DFT results

* orthorhombic-I ZrO2, Nb incorporated on the Zr sublattice (Nb_Zr): r²SCAN with HSE06 band edges (1+/0) level relative to the valence band maximum 4.07 eV, (1+/0) level's depth below the conduction band minimum 1.31 eV, (0/1-) level's depth below the conduction band minimum 0.93 eV
* Ba2 O7 Si2 Zn1 (C2/c), O vacancy (V_O), crystallographic site 8f, atomic coordinates (0.2, 0.16, 0.76): DD-RSH-CAM (remark: further charges may be stable) (2+/0) level relative to the valence band maximum 4.53 eV, (2+/0) level's depth below the conduction band minimum 3.55 eV
* Nd2 O5 S2 Ti2 (I4/mmm), S-on-O antisite defect (S_O), Wyckoff position 2a (0, 0, 0): r²SCAN with HSE06 band edges (remark: further charges may be stable; 4f levels left out) (2+/0) level relative to the valence band maximum 0.14 eV
* rutile SnO2 (P42/mnm), Sb on Sn's site: r²SCAN with HSE06 band edges (remark: further charges may be stable) (1+/0) level relative to the valence band maximum 2.81 eV [observed: SnO2 (P42/mnm): defect level below the conduction band = 35 meV (for Sb, donor)]
* InGaAlSb3 (indium gallium aluminum antimonide) (Imm2), Ni incorporated on the Ga sublattice (Ni_Ga): HSE (1-/2-) level relative to the valence band maximum 0.76 eV, (1-/2-) level's depth below the conduction band minimum 0.19 eV
* 4H-SiC (P6_3mc), P incorporated on the C sublattice (P_C), Wyckoff position 2a (0, 0, 0.19): r²SCAN with HSE06 band edges (remark: further charges may be stable) (1+/0) level relative to the valence band maximum 3.09 eV [observed: SiC (4H, P63mc): defect level below the conduction band = 60 meV, or 0.06 eV (for P, donor, hexagonal site)]
* Hf3 N2 O3 (Cm), Mn incorporated on the Hf sublattice (Mn_Hf), Wyckoff position 2a (0.73, 0, 0.88): r²SCAN with HSE06 band edges (3+/2+) level relative to the valence band maximum 0.49 eV, (3+/2+) level's depth below the conduction band minimum 4.06 eV, (2+/1+) level relative to the valence band maximum 0.57 eV, (2+/1+) level's depth below the conduction band minimum 3.98 eV
* As4 Ga4 Hg1 Se1 (R3m), Se vacancy (V_Se): HSE (2+/0) level relative to the valence band maximum 0.17 eV, (2+/0) level's depth below the conduction band minimum 0.81 eV, (0/1-) level relative to the valence band maximum 0.89 eV, (0/1-) level's depth below the conduction band minimum 0.10 eV, (1-/2-) level relative to the valence band maximum 0.98 eV, (1-/2-) level's depth below the conduction band minimum 0.00 eV
* Ge1 Sn1 Te2 (R3m), As incorporated on the Ge sublattice (As_Ge): HSE (remark: further charges may be stable) (1+/1-) level relative to the valence band maximum 0.19 eV, (1+/1-) level's depth below the conduction band minimum 0.10 eV
* alpha-Bi2Mo3O12, Bi vacancy (V_Bi), Wyckoff 4e, x = 0.09, y = 0.13, z = 0.42: HSE (remark: further charges may be stable) (3+/2+) level relative to the valence band maximum 0.10 eV, (3+/2+) level's depth below the conduction band minimum 3.58 eV
* Hg2P2O7·2H2O (P-1), H vacancy, site 2i at 0.42 0.96 0.25: HSE (0/1-) level relative to the valence band maximum 1.18 eV, (0/1-) level's depth below the conduction band minimum 2.59 eV
* 2H-MoSe2 (P6_3/mmc), native Mo interstitial (Mo_i): r²SCAN+rVV10 with HSE06 band edges (1+/0) level relative to the valence band maximum 0.93 eV, (1+/0) level's depth below the conduction band minimum 0.46 eV
* 2H-WS2 (P6_3/mmc), W-on-S antisite defect (W_S): r²SCAN+rVV10 with HSE06 band edges (remark: further charges may be stable) (1+/0) level relative to the valence band maximum 0.59 eV, (1+/0) level's depth below the conduction band minimum 0.98 eV, (0/1-) level relative to the valence band maximum 1.23 eV, (0/1-) level's depth below the conduction band minimum 0.35 eV
* LaSe2 (P21/c), F on Se's site, site 4e at 0.5 0.68 0.38: HSE (1+/1-) level relative to the valence band maximum 0.21 eV, (1+/1-) level's depth below the conduction band minimum 0.47 eV
* Bi14Mo5O36 (bismuth molybdenum oxide) (C2), vanadium incorporated on the Mo sublattice, Wyckoff site 4c, atomic coordinates 0.16, 0.52, 0.9: r²SCAN with HSE06 band edges (remark: further charges may be stable) (1+/1-) level relative to the valence band maximum 0.88 eV, (1+/1-) level's depth below the conduction band minimum 2.76 eV
* stannite Cu2BeSnS4, Al incorporated on the Sn sublattice (Al_Sn): HSE (0/1-) level relative to the valence band maximum 0.08 eV, (0/1-) level's depth below the conduction band minimum 1.07 eV
* monoclinic SrNb2O6, native O interstitial (O_i): r²SCAN with HSE06 band edges (1+/0) level relative to the valence band maximum 1.27 eV, (1+/0) level's depth below the conduction band minimum 3.26 eV
* luzonite Ga3AlAs4, Al vacancy (V_Al): r²SCAN with HSE06 band edges (3+/1+) level relative to the valence band maximum 0.26 eV, (3+/1+) level's depth below the conduction band minimum 1.40 eV
* CaBr2·6H2O (P321), Tm incorporated on the Ca sublattice (Tm_Ca): HSE (remark: 4f levels left out) (1+/1-) level relative to the valence band maximum 3.58 eV, (1+/1-) level's depth below the conduction band minimum 1.79 eV
* amorphous In2O3, interstitial Ag, mean over sites: r²SCAN (remark: the same calculation in HSE06 failed its lab check; a learned potential made the glass) (2+/1+) level relative to the valence band maximum 0.23 eV
* F12 Sb2 Sr1 (P-1), Sb-on-Sr antisite defect (Sb_Sr): DD-RSH-CAM (3+/1+) level relative to the valence band maximum 4.73 eV
* H1 K1 O8 P2 Zr1 (P2/c), native H interstitial (H_i): HSE (1+/1-) level relative to the valence band maximum 4.16 eV, (1+/1-) level's depth below the conduction band minimum 2.02 eV
* MgGa2SnAs4 (magnesium gallium tin arsenide) (I-42m), As vacancy (V_As): HSE (remark: further charges may be stable) (1+/1-) level relative to the valence band maximum 0.99 eV, (1+/1-) level's depth below the conduction band minimum 0.17 eV
* amorphous TiO2, interstitial C, mean over sites: r²SCAN (remark: the same calculation in HSE06 failed its lab check; a learned potential made the glass) (0/2-) level relative to the valence band maximum 2.94 eV, (2+/1-) level relative to the valence band maximum 2.82 eV
* O1 Sb2 Te2 (C2/m), Te vacancy (V_Te), 4i position, fractional coordinates 0.35, 0, 0.41: HSE (remark: further charges may be stable) (2+/1+) level relative to the valence band maximum 0.18 eV, (2+/1+) level's depth below the conduction band minimum 0.23 eV
* theta-Al2O3, Si–vacancy complex (Si_Al–V_O): r²SCAN (1+/0) level relative to the valence band maximum 4.59 eV, (0/1-) level relative to the valence band maximum 5.29 eV
* Cu2 S2 Se1 Si1 (Imm2), F incorporated on the Se sublattice (F_Se): HSE (1+/1-) level relative to the valence band maximum 0.48 eV, (1+/1-) level's depth below the conduction band minimum 0.79 eV
* Ge2 Se1 Te1 (R3m), native Te interstitial (Te_i): r²SCAN+rVV10 with HSE06 band edges (remark: further charges may be stable) (0/1-) level relative to the valence band maximum 0.01 eV, (0/1-) level's depth below the conduction band minimum 0.44 eV, (1-/2-) level relative to the valence band maximum 0.04 eV, (1-/2-) level's depth below the conduction band minimum 0.41 eV
* Li7TaO6 (R3), Ni on Li's site, site 9b at 0.02 0.73 0.56: r²SCAN with HSE06 band edges (3+/2+) level relative to the valence band maximum 0.31 eV
* Ag3BiO3 (silver bismuth oxide) (I4_1), Co incorporated on the Bi sublattice (Co_Bi), Wyck. 8b, frac. coords. 0.1 0.78 0.63: r²SCAN with HSE06 band edges (remark: further charges may be stable) (1+/0) level relative to the valence band maximum 0.39 eV
* WN2 (tungsten nitride) (Fd-3m), Nb incorporated on the W sublattice (Nb_W): HSE (0/1-) level relative to the valence band maximum 0.22 eV, (0/1-) level's depth below the conduction band minimum 1.15 eV
* BaSi2O5 (Pnma), C on O's site, site 4c at 0.34 0.25 0.04: r²SCAN with HSE06 band edges (remark: further charges may be stable) (2+/0) level relative to the valence band maximum 0.96 eV